| compound | symmetry | functional | calculated lowest direct band-gap energy E_dir [eV] |
|---|---|---|---|
| LiInO2 | P4/nmm | GW (G₀W₀@PBEsol) | 2.643 |